DFT results

* IrY3C4 (space group Immm): r2SCAN mean interband ε2 from 800 to 2500 nm 10
* Al3Rh2Mn (space group P4/mmm): r2SCAN mean interband ε2 from 800 to 2500 nm 26
* ZnPtRuNb (space group I-4m2): r2SCAN mean interband ε2 from 800 to 2500 nm 19
* Zn4MgBa2Si3 (space group P-4m2): r2SCAN mean interband ε2 from 800 to 2500 nm 18
* Sc2Zn16In (space group R3m): r2SCAN mean interband ε2 from 800 to 2500 nm 46
* MgSi (space group Cmcm): r2SCAN mean interband ε2 from 800 to 2500 nm 15
* Cu2LaGeP (space group P4/nmm): r2SCAN mean interband ε2 from 800 to 2500 nm 20
* CaAuAl3 (space group I4mm): r2SCAN mean interband ε2 from 800 to 2500 nm 21
* Bi4Ca3 (space group Cmcm): r2SCAN+rVV10 mean interband ε2 from 800 to 2500 nm 21
* Ga5Ta6 (space group P6_3/mmc): r2SCAN mean interband ε2 from 800 to 2500 nm 34
* TlPd6Sc (space group P4/mmm): r2SCAN mean interband ε2 from 800 to 2500 nm 34
* InAgSbSe4 (space group Imma): r2SCAN+rVV10 mean interband ε2 from 800 to 2500 nm 1.9
* Pt2IrZr (space group P4/mmm): r2SCAN mean interband ε2 from 800 to 2500 nm 24
* SnCo4Sc5 (space group P4/mmm): r2SCAN mean interband ε2 from 800 to 2500 nm 22
* AuRu2Sc8 (space group Imm2): r2SCAN mean interband ε2 from 800 to 2500 nm 25
* ScHfZr2N (space group P4/mmm): r2SCAN mean interband ε2 from 800 to 2500 nm 34
* La8C3NCl4 (space group R-3m): r2SCAN mean interband ε2 from 800 to 2500 nm 10
* TcTa8 (space group I4/mmm): r2SCAN mean interband ε2 from 800 to 2500 nm 34
* Hf3Ge2 (space group P4/mbm): r2SCAN mean interband ε2 from 800 to 2500 nm 29
* Ga2Sc (space group P6/mmm): r2SCAN mean interband ε2 from 800 to 2500 nm 26
* BeNb2Ge (space group P2_1/m): r2SCAN mean interband ε2 from 800 to 2500 nm 36
* La3ZnGa2 (space group P4/mmm): r2SCAN mean interband ε2 from 800 to 2500 nm 37
* Sr3Pd7Au2 (space group R-3m): r2SCAN mean interband ε2 from 800 to 2500 nm 30
* AuGeAs2 (space group I-42d): r2SCAN mean interband ε2 from 800 to 2500 nm 17